DFT results

With rev-vdW-DF2, we obtain for a Ti_Nb center in NbWSe3Te (P3m1, trigonal) (1 out of 4) (remark: doubtful: the average over energy may be far from the value at the Fermi level itself, and can even change the other way) a density of states N(E) averaged over approximately EF ± 0.4 eV of 0.465 states/eV per atom.
With r2SCAN, we obtain for a neutral Si vacancy in AlTaCSi (R3m) (28-atom cell) a density of states N(E) averaged over approximately EF ± 0.4 eV of 0.282 states/eV per atom.
With PBE, we obtain for a Sb_Ge center in Pd2GeSi (Pmn2_1, orthorhombic) (doped with 25% antimony, biaxially strained by -3% in the ordered crystal's own (010) plane) a density of states N(E) averaged over approximately EF ± 0.4 eV of 0.288 states/eV per atom.
With r2SCAN, we obtain for a Ge_Si^0 center in Li2CdSiGe2 (R3m, rhombohedral) (periodic cell with 24 atoms) a density of states N(E) averaged over approximately EF ± 0.4 eV of 0.199 states/eV per atom.
With PBEsol, we obtain for Zr2CSn MAX phase a density of states N(E) averaged over approximately EF ± 0.4 eV of 0.382 states/eV per atom.
Calculations on InAl3N3As (P3m1, trigonal) ((0001) biaxial strain ε∥ = +3%, ordered-cell indexing) with RPBE yield a density of states N(E) averaged over approximately EF ± 0.4 eV of 0.089 states/eV per atom.
Calculations on B2 CoSi with rSCAN yield a density of states N(E) averaged over approximately EF ± 0.4 eV of 0.317 states/eV per atom, a spin polarization ratio near the Fermi energy of -35.25 % and a largest on-site spin moment of 0.969 μB.
With LDA, we obtain for InAlAsSb (P3m1, trigonal) a density of states N(E) averaged over approximately EF ± 0.4 eV of 0.079 states/eV per atom.